DFT results

When BaGdCl₅ (barium gadolinium chloride) (C2/c) is calculated with r2SCAN+rVV10, the formation energy is -2.85 eV/atom. When intermetallic CaLa₂Bi₂ (Pnma) (non-spin-polarized) is calculated with r²SCAN, the formation energy is -0.97 eV/atom. We ran r2SCAN+U on Cu₆FeO₈ (copper iron oxide) (Fm3̄m) and found that its formation energy is -0.85 eV/atom. We ran HSE on Mg₂GeSiN₄ (Pmn2₁) and found that its formation energy is -0.89 eV/atom.